Calculated properties

Calculations on intermetallic Y₂Ir₂MgAl (Pmma) (superlattice with 2/2 periodicity) with PBE yield a DOS within ~0.4 eV of EF of 0.663 states/eV per atom.
With PBE, we obtain for Ni₂PtCoFe₂Pd₂ (Pmmm) (superlattice with 2/2 periodicity) a DOS within ~0.4 eV of EF of 0.890 states/eV per atom, a spin polarisation of the electronic states near the Fermi level of -57.24 % and a maximum local spin moment of 3.137 μ_B.
Calculations on PtPdGeSi (P2₁) (superlattice with 2/2 periodicity) with PBE yield a DOS within ~0.4 eV of EF of 0.302 states/eV per atom.
Calculations on PtNiRu₂GeSi₃ (Pm) (superlattice with 1/1 periodicity) with WC yield a DOS within ~0.4 eV of EF of 0.298 states/eV per atom.
With PBE, we obtain for intermetallic YMnCo (Imma) a DOS within ~0.4 eV of EF of 1.042 states/eV per atom, a spin polarisation of the electronic states near the Fermi level of -9.24 % and a maximum local spin moment of 2.411 μ_B.
Calculations on tungsten mononitride (WN) (P6₃/mmc) with AM05 yield a DOS within ~0.4 eV of EF of 0.425 states/eV per atom.
Calculations on intermetallic Ag₅CuIn₂ (Pmm2) with LDA yield a DOS within ~0.4 eV of EF of 0.324 states/eV per atom.
With PW91+SOC, we obtain for intermetallic YPtZn (I4mm) a DOS within ~0.4 eV of EF of 0.408 states/eV per atom.
Calculations on the tantalum niobium nitride TaNbN₂ (P321) with r2SCAN+rVV10 yield a DOS within ~0.4 eV of EF of 0.102 states/eV per atom.
Calculations on Zr₂CN (C2/m) with PBE yield a DOS within ~0.4 eV of EF of 0.258 states/eV per atom.
With r²SCAN, we obtain for intermetallic NiPtAg₂Cu₄ (P4/mmm) (superlattice with 2/2 periodicity) a DOS within ~0.4 eV of EF of 0.382 states/eV per atom.
With vdW-DF-C09, we obtain for TiCrN2 (P4/mmm) (1 + 1 superlattice) a DOS within ~0.4 eV of EF of 0.454 states/eV per atom, a spin polarisation of the electronic states near the Fermi level of 14.54 % and a maximum local spin moment of 2.299 μ_B.